gallium titanium oxide GaTi36O18 (P3m1, trigonal) | DFT (LDA) | enthalpy of formation: -2.0 eV per atom